Computed values

Within r2SCAN ΔSCF on r2SCAN+rVV10 geometries, a C atom (in C3H7Cl2Si; bonded to 2 H, C and Si) of reacted Si(nPr)Cl3 (split into C3H7Cl2Si (on Hf and O) and Cl (on Hf)) on HfO₂(1̄11) (monoclinic, hydroxylated, 2.3 terminal OH nm⁻² + 2.3 bridging OH nm⁻²) (coverage 0.76 per nm²) (remark: not checked against measurements; other products may be lower) is found to have a core-level C 1s binding-energy shift (relative to C bonded to 2 H, C and Si in gaseous Si(nPr)Cl3) of -1.34 eV, an initial-state part of the C 1s shift (relative to C bonded to 2 H, C and Si in gaseous Si(nPr)Cl3) of -0.41 eV and a final-state (screening) part of the C 1s shift (relative to C bonded to 2 H, C and Si in gaseous Si(nPr)Cl3) of -0.93 eV.
Within r2SCAN ΔSCF, a F dopant on an O site next to a C dopant on a Si site (F_O–C_Si) in quartz (SiO₂) (P3₂21) (charge -1, atom: C with 3 O at 1.41 to 1.46 Å and 1 Si at 2.15 Å, part of the defect) (remark: such values missed their lab check) is found to have a C 1s BE shift referenced to the carbon-on-silicon defect with charge 0 of -3.98 eV, an initial-state C 1s binding-energy shift with respect to the C_Si defect with charge 0 of -3.49 eV and a C 1s XPS shift due to final-state effects (referenced to carbon substituting for silicon in the 0 charge state) of -0.49 eV.
A C atom (in C2H5; bonded to 3 H and C) of reacted C2H4 (turned into C2H5 (with H from the slab, on Si)) on dimerized Si(100) (2×1) with a monolayer of H, one on each dimer atom (coverage 0.85 per nm²) was studied in r2SCAN ΔSCF on r2SCAN+rVV10 geometries (remark: not checked against measurements; other products may be lower), where its C 1s binding energy minus that of C bonded to 2 H and C in gaseous C₂H₄ equals -1.49 eV, its initial-state contribution to the C 1s core-level shift relative to C bonded to 2 H and C in gas-phase C₂H₄ equals 0.22 eV and its final-state contribution to the C 1s core-level shift relative to C bonded to 2 H and C in gas-phase C₂H₄ equals -1.71 eV.
Within RPBE ΔSCF on r2SCAN+rVV10 geometries, a C atom (bonded to H, 2 C and Pt) of intact adsorbed Pt(MeCp)Me3 on bare Ir(111) surface (coverage 0.98 per nm²) (remark: not checked against measurements) is found to have a core-level C 1s binding-energy shift (relative to C bonded to H, 2 C and Pt in gaseous Pt(MeCp)Me3, 1.43, 1.43 and 2.33 Å from its heavy neighbours, after adding the adsorbate-free surface's work function) of -0.55 eV.
A C atom (bonded to 2 H and 2 C; C-C 1.51 to 1.52 Å) of intact adsorbed BuSH on Mo(110), with half a layer of O in threefold hollows (2×1) (coverage 0.89 per nm²) was studied in RPBE ΔSCF on r2SCAN+rVV10 geometries (remark: not checked against measurements; at best metastable, as a reacted form is lower), where its core-level C 1s binding-energy shift (relative to C bonded to 2 H and 2 C in gaseous BuSH, 1.52 and 1.53 Å from its heavy neighbours, after adding the adsorbate-free surface's work function) equals -0.94 eV.
Within r2SCAN ΔSCF on r2SCAN+rVV10 geometries, a C atom (bonded to 2 C and N, and to Rh of the surface) of intact adsorbed aniline on bare Rh(111) surface (coverage 1.01 per nm²) (remark: not checked against measurements) is found to have a core-level C 1s binding-energy shift (relative to C bonded to N and 2 C in gaseous aniline, after adding the adsorbate-free surface's work function) of -0.49 eV, an initial-state part of the C 1s shift (relative to C bonded to N and 2 C in gaseous aniline, after adding the adsorbate-free surface's work function) of 2.49 eV and a final-state (screening) part of the C 1s shift (relative to C bonded to N and 2 C in gaseous aniline, after adding the adsorbate-free surface's work function) of -2.98 eV.
A C atom (bonded to O and Mo; one of 4 alike) of intact adsorbed Mo(CO)6 on bare NiSi(010), in the setting Pnma, whose b is the shortest axis (coverage 0.89 per nm²) was studied in r2SCAN ΔSCF on r2SCAN+rVV10 geometries (remark: not checked against measurements; the thin slab distorts; the surface is metastable, as it has a lower form; at best metastable, as a reacted form is lower; a bond of the surface opens), where its C 1s core-level shift (work function of the adsorbate-free surface added) with respect to C bound to O and Mo in gaseous molybdenum hexacarbonyl equals -2.54 eV, its initial-state part of the C 1s shift (relative to C bonded to O and Mo in gaseous hexacarbonylmolybdenum, after adding the adsorbate-free surface's work function) equals -0.10 eV and its final-state (screening) part of the C 1s shift (relative to C bonded to O and Mo in gaseous hexacarbonylmolybdenum, after adding the adsorbate-free surface's work function) equals -2.44 eV.
Within HSE06 ΔSCF on r2SCAN+rVV10 geometries, a C atom (bonded to 2 H, C and Ga; one of 2 alike) of intact adsorbed GaEt3 on bare α-Al2O3(0001) (coverage 0.73 per nm²) (remark: not checked against measurements; at best metastable, as a reacted form is lower) is found to have a core-level C 1s binding-energy shift (relative to C bonded to 2 H, C and Ga in gaseous GaEt3) of -0.28 eV.
A C atom (bonded to 3 H and N; one of 8 alike) of intact adsorbed Zr(NMe2)4 on bare non-crystalline InGaZnO₄ (coverage 0.86 per nm²) was studied in HSE06 ΔSCF on r2SCAN+rVV10 geometries (remark: not checked against measurements; one small patch, and a learned potential made the glass; partly dissociated, with a bond stretched by over 18%), where its C 1s XPS chemical shift referenced to carbon bonded to 3 H and N in gaseous tetrakis(dimethylamido)zirconium(IV) equals 0.35 eV.
Within r2SCAN ΔSCF on r2SCAN+rVV10 geometries, a C atom (bonded to H, 2 C and Ru; one of 5 alike) of intact adsorbed (benzene)(1,3-cyclohexadiene)ruthenium on bare Ru(0001) surface (coverage 0.99 per nm²) (remark: not checked against measurements; partly dissociated, with a bond stretched by over 18%; at best metastable, as a reacted form is lower) is found to have a core-level C 1s binding-energy shift (relative to C bonded to H, 2 C and Ru in gaseous Ru(C6H6)(chd), 1.43, 1.52 and 2.16 Å from its heavy neighbours, after adding the adsorbate-free surface's work function) of 0.04 eV, an initial-state part of the C 1s shift (relative to C bonded to H, 2 C and Ru in gaseous Ru(C6H6)(chd), 1.43, 1.52 and 2.16 Å from its heavy neighbours, after adding the adsorbate-free surface's work function) of 2.17 eV and a final-state (screening) part of the C 1s shift (relative to C bonded to H, 2 C and Ru in gaseous Ru(C6H6)(chd), 1.43, 1.52 and 2.16 Å from its heavy neighbours, after adding the adsorbate-free surface's work function) of -2.13 eV.
A C atom (bonded to H and 2 C, and to Si of the surface; C-C 1.47 to 1.57 Å, C-surface Si 1.95 Å) of intact adsorbed aniline on pristine β-Si₃N₄(0001) (coverage 0.67 per nm²) was studied in HSE06 ΔSCF on r2SCAN+rVV10 geometries (remark: not checked against measurements; the surface is metastable, as it has a lower form), where its core-level C 1s binding-energy shift (relative to C bonded to H and 2 C in gaseous aniline, 1.39 and 1.39 Å from its heavy neighbours) equals 0.21 eV.
Within PBEsol ΔSCF on r2SCAN+rVV10 geometries, a C atom (in C5H7O2; bonded to H and 2 C) of reacted acetylacetone (enol) (split into C5H7O2 (on In) and H (on O)) on (111)-oriented bixbyite In₂O₃ with a bare surface (coverage 0.56 per nm²) (remark: not checked against measurements; other products may be lower) is found to have a C 1s binding energy shift relative to C bonded to H and 2 C in gas-phase acetylacetone of -0.65 eV.